Computed values

Crystal  System  Theory  Remark  s-projected atomic spin population (PAW sphere) [electrons]  p-orbital spin population in the atom's PAW sphere [electrons]  d-orbital spin population in the atom's PAW sphere [electrons]
a-InGaZnO4 at a low density of 4.75 g/cm³  Ga atom (neighbours O at 1.84, 1.86 and 2.16 Å; nearest metal Zn at 2.99 Å; 2.95 Å from the defect) with the most spin in its sphere at an O vacancy with one H 3.6 Å away (charge 0; as H on metal; the missing O was bonded to 1 In, 2 Ga and 1 Zn; the metals nearest to the vacant site are Ga at 1.8 Å, Zn at 2.7 Å, Ga at 3.0 Å, Ga at 3.4 Å and Ga at 3.7 Å)  r2SCAN meta-GGA  a learned potential made the glass; this form is never the stable one in HSE06  0.217  0.122  0.005